Computed values

crystal & theory & depth of the first electron [eV] & relaxation energy of the first electron [eV] & correlation energy U [eV] & binding energy [eV] \\
\hline
3-fold coordinated V$_O$ with neighboring Nb and La in HfO$_2$ for Δμ(O) = −3 eV & VASP (PBEsol, Makov-Payne) & 1.78 & 0.903 & 0.454 & 1.08 \\